r2SCAN run on orthorhombic PdSe2 in Pbca, neutral Se vacancy, 24-atom cell (remark: doubtful: the average over energy may be far from the value at the Fermi level itself, and can even change the other way) finished: density of states within about 0.4 eV of the Fermi level = 0.604 states/eV per atom
LDA run on NbW3Te4Se4, freestanding sheet finished: work function = 5.31 eV
rev-vdW-DF2 run on Hf2S2SeTe in P3m1, No. 156, Bi incorporated on the Te sublattice (BiTe), 1/4 substitution (remark: doubtful) finished: density of states within about 0.4 eV of the Fermi level = 0.243 states/eV per atom
PBE run on Pt3Se4Te2 in C2/m, No. 12 finished: formation energy = -0.38 eV/atom